Simulation summary

compound, space group, functional, remark, result
MnAu2Ag6, C2/m, r²SCAN+rVV10, doubtful, spin polarization near the Fermi level -14.78 %
BiYO3, Pna21, MACE-MPA-0 (machine-learned potential), -, E_f -2.52 eV atom⁻¹